Computed values

1. elpasolite AlKCs2F6: PET-OMAD-S (machine-learned potential) K_0 39 GPa